Calculated properties

formula & symmetry & theory & calculated energy gap [eV] \\
\hline
NSnTa$_2$ & P$\bar{3}$m1, No. 164 & r²SCAN & 0.00 \\
RbAlCl4 & Pnma & HSE & 6.86 \\